Calculated properties

According to PBEsol ΔSCF on r2SCAN+rVV10 geometries, a Si atom (in C4H13N2Si; bonded to H and 2 N, and to Si of the surface) of the adsorbed product of the step Si-H* + SiH(NMe2)3 → Si-SiH(NMe2)2* + HNMe2 on Si(100)-(2×1), with one H on each dimer atom (coverage 0.85 per nm²) (remark: its lab check passed, but had no case like this; the product may have lower forms) has a Si 2p3/2 binding energy (referenced to the vacuum level of the adsorbate-free surface, calibrated to one measured line) of 104.94 eV and a Si 2p3/2 BE shift from the substrate signal of 0.95 eV.

According to PBEsol ΔSCF on r2SCAN+rVV10 geometries, a surface Si atom (bonded to 3 O, and to O of the adsorbate; 3.0 Å below the adsorbate-free surface's top heavy atom) beside reacted acetone (inserted into a surface Si-O bond) on dried amorphous SiO2 substrate with exposed, strained silicon sites and 1.4 × 10¹⁴ free OH groups per cm² (surface coverage 0.69 nm⁻²) (remark: its lab check passed, but had no case like this; one small patch, and a learned potential made the glass; the surface is metastable, as it has a lower form; other products may be lower) has a Si 2p3/2 binding energy (referenced to the vacuum level of the adsorbate-free surface, calibrated to one measured line) of 108.54 eV and a Si 2p3/2 BE shift from the substrate signal of -0.03 eV.